Computed values

Crystal & Case & Functional & Remark & Clamped-ion out-of-plane polarizability per unit area over ε_0 (derivative of the potential step with respect to the field) [angstrom] \\
\hline
CuInP2S6-type monolayer of AgBiP2Se6 in its polar form & dipole pointing up, out-of-plane field D/ε0, positive pointing up, clamped ions & HSE06 on r2SCAN+rVV10 geometries & not checked against measurements & 5.55 \\